## orthorhombic RhPt6Ga (Fmmm)
r²SCAN results
electronic density of states at the Fermi level N(EF): 1.13 per eV per atom

## tetragonal LaZn2Ga2 (I4/mmm)
r²SCAN results
electronic density of states at the Fermi level N(EF): 0.32 per eV per atom

## La4YMg5 (P4/mmm)
r²SCAN results
electronic density of states at the Fermi level N(EF): 1.00 per eV per atom

## Mg4Ag5Zn (P4/mmm)
r²SCAN results
electronic density of states at the Fermi level N(EF): 0.26 per eV per atom

## orthorhombic RhPdSn2 (Pmc21)
r²SCAN results
electronic density of states at the Fermi level N(EF): 0.31 per eV per atom

## orthorhombic Sc3Fe4P4 (Immm)
r²SCAN results
electronic density of states at the Fermi level N(EF): 0.57 per eV per atom

## monoclinic Cs2PS4 (P21/m)
r2SCAN+rVV10 results
electronic density of states at the Fermi level N(EF): 0.080 per eV per atom

## YMg2Ga6 (P6/mmm)
r²SCAN results
electronic density of states at the Fermi level N(EF): 0.33 per eV per atom